Calculated properties

At the LDA (VWN) level, tetragonal MoAl4 (I4/m) shows an average DOS within approximately ±0.2 eV of the Fermi level of 0.521 states/eV per atom.

According to DFT (PBEsol), rhombohedral BeZn3STe3 (R3m) has a me* of 0.24 mₑ.